Computed values

We ran DFT-r2SCAN on SrGe6N8 (#44) and found that its bulk modulus of elasticity is 118 GPa.
We ran r²SCAN+rVV10 on LaBr2Cl (#11) and found that its calculated smallest direct gap is 3.74 eV.
We ran DFT-r2SCAN on LaIrAl4Si2 (#123) and found that its N(E_F) with SOC is 0.28 per eV per atom and its binding energy per atom relative to free atoms (SOC included) is 4.95 eV atom⁻¹.
We ran r²SCAN + SOC on Cs3Mg2HgF9 (#164) and found that its spin splitting of the valence band is 0.00 meV, its spin-splitting parameter α of the valence band is 0.00 eV Å, its CB spin splitting is 0.00 meV and its spin-splitting coefficient α for conduction electrons is 0.00 eV Å.
When Sn2AsSe (I41/amd) is calculated with r²SCAN+rVV10, the closest Sn–As contact distance is 2.85 Å and the closest Sn–Se contact distance is 2.90 Å.
When AgAu4In (#65) is calculated with DFT-r2SCAN, the heat of formation is -0.10 eV atom⁻¹.
When KEr2Cu3Se5 (#63) is calculated with DFT-r2SCAN, the shear modulus is 31.3 GPa, the Young's modulus is 78.0 GPa, the Poisson's ratio (μ) is 0.25, the volumetric mass density is 6.51 g/cm3, the bulk modulus of elasticity is 51.4 GPa and the elastic anisotropy index Aᵁ is 0.26.
We ran DFT-r2SCAN on Ba2InAl4Ge3 (#115) and found that its mean atoms-in-molecules (AIM) charge on Ba is 1.22 e, its mean atoms-in-molecules (AIM) charge on In is -0.97 e, its mean atoms-in-molecules (AIM) charge on Al is 0.93 e and its mean atoms-in-molecules (AIM) charge on Ge is -1.73 e.